First-principles data

With HSE06, we obtain for a (11-20)-oriented TiMo2RuN4 surface [P-3m1] (5.7 Å thick) a density of states within about 0.2 eV of the Fermi level of 0.356 states/eV per atom.